Calculated properties

InGaZnO4 in a low-density amorphous state at 4.75 g/cm³, In atom (bonded to 5 O at 2.02 to 2.40 Å), pristine, quenched model 7
functional: r2SCAN with semicore states
remark: such values missed their lab check, which had only other elements; a learned potential made the glass
QCC C_Q for In-115: 234 MHz